First-principles data

| formula | theory | remark | barrier height from the adsorbed reactant to the transition state [eV] | ETS relative to the gas-phase reactant [eV] |
|---|---|---|---|---|
| SiO(a) → O(a) + Si(a) dissociation step on the Ru(10-15) facet | optB88-vdW//rev-vdW-DF2 | the same calculation in rev-vdW-DF2 missed its lab check; the saddle has no imaginary mode on a rigid slab | 1.10 | -2.91 |